Within PW91, cubic ordered Hf0.75Ti0.25 (space group No. 221) (remark: doubtful: it includes the strain energy of another functional's geometry) is found to have a ΔH_mix from the Fm-3m end members Hf and Ti of 21.87 meV/atom.